Simulation summary

adsorbate-free Rh(111), surface Rh atom (bonded to 9 Rh, and to Cl of the adsorbate; level with the adsorbate-free surface's top heavy atom; one of 2 alike) beside reacted AlCl3 (split into AlCl2 (on Rh) and Cl (on Rh)), adsorption density 1.01 nm⁻² by RPBE ΔSCF on r²SCAN+rVV10 geometries (remark: its lab check passed, but had no case like this; other products may be lower) -> Rh 3d5/2 binding energy (referenced to the Fermi level, calibrated to one measured line) 306.89 eV, Rh 3d5/2 chemical shift referenced to the substrate's own Rh 3d5/2 line -0.33 eV